First-principles data

- LuHf2Pt3Sn2Bi in P-4m2, No. 115: HSE06 with spin-orbit coupling difference between the direct and fundamental band gaps (HSE06+SOC) 0.00 eV, HSE06 energy gap without minus with spin-orbit interaction 0.10 eV
- lanthanum actinium oxide (LaAcO2) in R-3m, No. 166: r2SCAN atomic volume 18.3 Å³ per atom
- cobalt manganese nitride (CoMn4N4) in I4/m, No. 87: r2SCAN calculated density 6.54 g/cm3, energy of cohesion 4.53 eV per atom, density of states at the Fermi level 0.298 per eV per atom
- ordered Sr0.25Ca0.75Se0.5S0.5 in I4/mmm, No. 139: the RPA on the rivals' mixture (on r2SCAN's orbitals) RPA energy with respect to decomposition products 39 meV/atom
- ZnBe(CN2)2 in I-42d: r2SCAN calculated density 2.88 g/cm3, energy above the convex hull of competing phases 22 meV/atom, energy of cohesion 5.31 eV per atom
- lithium thorium iodide (LiTh2I3) in I4/mmm, No. 139: r2SCAN+rVV10 computed band-gap energy 0.00 eV
- titanium gold carbide (Ti3Au2C2) in P6_3mc, No. 186: r2SCAN K_0 175 GPa
- K2Zn3H8 in P4bm: r2SCAN atomic volume 13.6 Å³ per atom
- LiBC in P6_3/mmc, No. 194: HSE06 computed band-gap energy 1.60 eV
- scandium gallium telluride (Sc4GaTe3) in P2/c, No. 13: r2SCAN modulus of rigidity (G) 39 GPa, tensile modulus 97 GPa
- BaMg3Ga2Ge2O10Cl2 in C2, No. 5: r2SCAN K_0 87 GPa
- calcium manganese beryllium phosphide (Ca8Mn15BeP16) in P3m1, No. 156: r2SCAN atomic volume 19.3 Å³ per atom
- Sr8Sn8HF31 in P1, No. 1: HSE06 computed band-gap energy 4.53 eV
- HTeO3 in Pna2_1, No. 33: HSE06 computed smallest direct gap 4.00 eV
- TlInS2 in R-3m: derived from a search for surface states (r2SCAN) surface-to-bulk band gap ratio (semilocal DFT) 100 %
- aluminum germanide (Al7Ge33) in P-3, No. 147, element: Al: r2SCAN surface energy for the energetically favored orientation and termination 0.46 J m⁻², work function of the most stable termination of the lowest-energy surface 4.53 eV, top-view Al coverage of the most stable facet 41 %
- ordered K1.5Na0.5RuO4 in C2/c, No. 15, (0 1 0) slab: r2SCAN E_vac − E_VBM 4.61 eV
- Ta49Ni11Si12 in P422: r2SCAN calculated density 14.27 g/cm3, energy above the convex hull of competing phases 29 meV/atom, energy of cohesion 7.35 eV per atom, density of states at the Fermi level 0.54 per eV per atom
- iron indium tin oxide (FeIn2SnO6) in Ibca, No. 73: r2SCAN+U total magnetic moment per atom 0.00 μB/atom
- ordered Mg1.5Zn7.5GeF20 in P1, No. 1: r2SCAN Fröhlich polaron coupling constant α_e of conduction-band electrons 5.42, E_b of the large electron polaron 287.7 meV, phonon-renormalised electron mass (Fröhlich polaron) 5.414 m0, dimensionless Fröhlich parameter α (holes) 23.26, electronic dielectric constant used for the polaron calculation 2.49, ε_static (polaron model input) 11.0
- CsCr6Ge5Te18 in P-3m1, No. 164: r2SCAN+rVV10 (remark: the magnetic order is undecided) total magnetic moment per atom 0.00 μB/atom
- CsNbWO5F2 in P1, No. 1: r2SCAN+rVV10 calculated density 5.56 g/cm3, energy of cohesion 6.03 eV per atom
- lanthanum nickel germanide (LaNi6Ge4) in P-6m2, No. 187: r2SCAN modulus of rigidity (G) 57 GPa, tensile modulus 152 GPa
- ruthenium silicide (Ru2Si) in Pnma, No. 62, (0 1 3) slab: r2SCAN surface formation energy 2.30 J m⁻²